| crystal | space group | case | functional | remark | result |
|---|---|---|---|---|---|
| LaCoGa₆ | P4/mmm | substitutional indium impurity at the gallium site (InGa) (next to 2 Co and 3 Ga), on 1 of 24 sublattice sites | DFT-r2SCAN | - | near-Fermi-level density of states (DOS, window half-width ≈ 0.4 eV) 0.395 states/eV per atom |
| Nb4SnC2S | P-6m2 | neutral C-on-S antisite, 32-atom cell | BEEF-vdW | - | near-Fermi-level density of states (DOS, window half-width ≈ 0.4 eV) 0.459 states/eV per atom |
| orthorhombic MnAl₆ | - | - | DFT-r2SCAN | - | near-Fermi-level density of states (DOS, window half-width ≈ 0.4 eV) 0.314 states/eV per atom |
| Au₈Ag₃Ga₂ | Cmmm | neutral antisite gallium on the gold sublattice (GaAu) (9-fold site), supercell of 26 atoms | SG4 | - | near-Fermi-level density of states (DOS, window half-width ≈ 0.4 eV) 0.332 states/eV per atom |
| Hf₆GeAs₂ | P31m | - | r²SCAN+D3(BJ) | - | near-Fermi-level density of states (DOS, window half-width ≈ 0.4 eV) 0.387 states/eV per atom |
| Ba₃LaSn₂O₉ | P3̄m1 | - | WC | - | near-Fermi-level density of states (DOS, window half-width ≈ 0.4 eV) 0.672 states/eV per atom |
| TiVCrMn | F4̄3m | neutral titanium-site vacancy (v_Ti), supercell of 32 atoms | DFT-PBEsol | - | near-Fermi-level density of states (DOS, window half-width ≈ 0.4 eV) 1.157 states/eV per atom |
| CrFeCo₂ | P4/mmm | neutral chromium-site vacancy (VCr), supercell of 32 atoms | DFT-PBEsol | doubtful | near-Fermi-level density of states (DOS, window half-width ≈ 0.4 eV) 1.135 states/eV per atom; spin polarization around the Fermi energy -26.98 %; net spin magnetization integrated over the cell 13.85 Bohr magnetons; largest on-site spin moment 2.049 Bohr magnetons |
| SrCaNi4Sn2 | P-6m2 | neutral Sr vacancy, 32-atom cell | DFT-PBEsol | - | near-Fermi-level density of states (DOS, window half-width ≈ 0.4 eV) 0.675 states/eV per atom |
| MoPb₃O₈ | Immm | - | DFT-HSE06 | - | near-Fermi-level density of states (DOS, window half-width ≈ 0.4 eV) 0.158 states/eV per atom |
| Ti₂Ir₂Au | P4/mbm | - | DFT-HSE06 | - | near-Fermi-level density of states (DOS, window half-width ≈ 0.4 eV) 0.430 states/eV per atom |
| TiAu₈ | I4/mmm | substitutional platinum impurity at the gold site (PtAu) (next to 11 Au and 1 Ti), on 1 of 24 sublattice sites | optB88-vdW | - | near-Fermi-level density of states (DOS, window half-width ≈ 0.4 eV) 0.711 states/eV per atom |
| Ca₂Pd₂Sn₃Ge | Cm | - | DFT-r2SCAN | - | near-Fermi-level density of states (DOS, window half-width ≈ 0.4 eV) 0.335 states/eV per atom; energy of mixing ΔE_mix (reference states: CaPdSn₂ and CaPdGe₂, both in space group Cmcm) 13.51 meV atom⁻¹ |
| L21 TiCo₂Al | - | substitutional hafnium impurity at the cobalt site (HfCo), on 1 of 16 sublattice sites | DFT-PBEsol | - | near-Fermi-level density of states (DOS, window half-width ≈ 0.4 eV) 0.664 states/eV per atom; spin polarization around the Fermi energy 20.40 %; net spin magnetization integrated over the cell 8.794 Bohr magnetons; largest on-site spin moment 0.783 Bohr magnetons |
| LaYBC2 | I4mm | - | DFT-r2SCAN | - | near-Fermi-level density of states (DOS, window half-width ≈ 0.4 eV) 0.282 states/eV per atom |
| LaRh2CoB | P2/m | Fe substituting for Co, 1 in 6 | optPBE-vdW | - | near-Fermi-level density of states (DOS, window half-width ≈ 0.4 eV) 0.624 states/eV per atom; spin polarization around the Fermi energy -48.20 %; net spin magnetization integrated over the cell 5.459 Bohr magnetons; largest on-site spin moment 1.846 Bohr magnetons |